First-principles data

amorphous InZnO_x (In/Zn = 2/1), In atom (bonded to 6 O at 2.15 to 2.22 Å), defect-free, quenched sample 4 by r²SCAN with semicore states (remark: such values missed their lab check, which had only other elements; a learned potential made the glass) → quadrupole coupling C_Q of ¹¹⁵In -120 MHz
ligand redistribution WH3(O)Cl(g) + BH3(g) → WH4(O)(g) + BH2Cl(g) by PW6B95-D3(BJ)//ωB97X-D3(BJ) (remark: not checked against measurements) → reaction enthalpy at 298 K 95.0 kJ/mol
m-hafnia, hydrogen in an interstitial position complexed with indium on the hafnium site, in its lowest form at each charge by hybrid DFT (HSE06) (remark: the supercell may bias an open shell's anisotropy; not checked against measurements) → transition level above the valence band top at a hydrostatic volume change of -1.5% (+1/0) 0.390 eV, transition level above the valence band top at a hydrostatic volume change of +1.5% (+1/0) 0.419 eV, transition level above the valence band top at -2% biaxial strain in the (001) plane (+1/0) 0.436 eV, transition level above the valence band top at +2% biaxial strain in the (001) plane (+1/0) 0.430 eV, transition level above the valence band top at -1% strain under uniaxial stress along [100] (+1/0) 0.420 eV, transition level above the valence band top at +1% strain under uniaxial stress along [100] (+1/0) 0.388 eV
monolayer of MoS2, one impact of a neutral 25 eV F atom, incident along the normal, aimed at a point 0.1 Å from the highest Mo atom, on a line that passes 1.77 Å from S at the top and 1.80 Å from S at the top, slab at 0 K, depths below the host's highest atom, negative above it by r²SCAN molecular dynamics (remark: one trajectory, not a mean) → gain in potential energy (at 0.6 fs) -0.47 eV, gain in potential energy (at 4.5 fs) -0.57 eV, gain in potential energy (at 8.4 fs) -0.34 eV, gain in potential energy (at 12.4 fs) 1.65 eV, gain in potential energy (at 16.6 fs) 5.56 eV, gain in potential energy (at 22.2 fs) 19.57 eV
α-aluminum oxide (R-3c, #167), hafnium on the aluminum site complexed with calcium on the aluminum site, charge -1, spin 1/2, about C3 symmetry, nucleus: Hf with 6 O at 2.06 to 2.13 Å, part of the defect and with the most spin by PBEsol on HSE06 geometries → net spin on the atom (in its Voronoi cell) 0.526 electrons
amorphous GaZnO_x (Ga/Zn = 2/1), O atom (bonded to 2 Ga and 1 Zn; 2.66 Å from the defect) at interstitial H (charge -1; as H on metal; nearest metals Zn at 1.6 Å, Ga at 1.8 Å, Ga at 2.9 Å, Zn at 3.1 Å and Zn at 3.2 Å) by DFT (r2SCAN) (remark: not checked against measurements; a learned potential made the glass; usually not the lowest form at this charge; without the cell's charged background, about 0.2 eV higher per unit of positive charge; with the core hole its sign may differ) → initial-state O 1s binding-energy shift (relative to its element's mean in the defect-free film) -0.23 eV, initial-state O 1s binding-energy shift (relative to the same atom without the defect) -0.10 eV
gas-phase dissociative ionization e⁻ + Ru(allyl)Cl(CO) → Ru(allyl)(CO)⁺ + Cl + 2 e⁻ by CCSD(T)//ωB97X-D3(BJ) (remark: not checked against measurements; some of this molecule's thresholds have a large triples correction) → thermochemical threshold energy at 0 K 11.03 eV
Al(CH3CH(CH2)CH3)3 adsorbed on Al/Ni-terminated NiAl(110) precovered with 1.8 CH2CHCH2 per nm², 1.64 nm² cell by rev-vdW-DF2 → shortest bond from adsorbate Al to surface Ni 2.59 Å, shortest bond from adsorbate Al to surface Al 2.71 Å, shortest bond from adsorbate C to surface Al 2.25 Å, longest Al-C bond length within the adsorbate 2.28 Å, longest C-C bond length within the adsorbate 1.55 Å